{"formula": "clean GaAs(110)", "case": "reaction As(CH3)3(g) → As(CH3)2* + CH3* (dissociative adsorption; As(CH3)2 goes to the As atom and CH3 to the Ga atom) at two bonded surface atoms (bare Ga and bare As), 1.35 nm² cell", "xc": "r2SCAN+rVV10", "Bader charge of the reacting Ga atom at the transition state [e]": 0.88, "Bader charge of the reacting C atom at the transition state [e]": -0.43}
{"formula": "H-terminated GaN(0001)", "case": "reaction AlCH3(g) + H* → AlH(CH3)* (insertion in a surface bond) at a surface Ga atom, 3/4 ML H, 1.05 nm² supercell", "xc": "r2SCAN+rVV10", "Bader charge of the reacting Ga atom at the transition state [e]": 1.23, "Bader charge of the reacting H atom at the transition state [e]": -0.71, "Bader charge of the reacting Al atom at the transition state [e]": 2.30}